Simulation summary

r2SCAN + T-matrix and Boltzmann transport gives a Mn atom occupying a Si lattice site in 3C-silicon carbide (#216) (charge +1, 2 unpaired electrons, no free-carrier scattering) (remark: this method missed its lab check on dopants that give free carriers; the defect's scattering is probably a little low; leaves out scattering by the defect's spin or reorientation; may not be converged in the phonon mesh) a lattice heat conductivity for 1 × 10¹⁷ defects per cubic centimetre at room temperature of 504 W/(m K), a lattice thermal conductivity κL (300 K, 1e18 defects/cm³) of 495 W/(m K), a lattice thermal conductivity (LTC) with 1 × 10^19 defects/cm^3 at room temperature of 436 W/(m K), a kph (300 K, defect conc. 1e20 cm⁻³) of 279 W/(m K) and a lattice part of the thermal conductivity at room temperature with 1 × 10²¹ defects per cm³ of 134 W/(m K).